First-principles data

ordered Sn₀.₅Si₀.₅O₂ (R3̄m, no. 166), at p = 8 GPa
functional: HSE06@PBE
computed E_g (direct): 5.317 eV

barium zirconium tin oxide (Ba₃ZrSn₂O₉) (P3̄m1, no. 164)
functional: PBE0
computed E_g (direct): 5.100 eV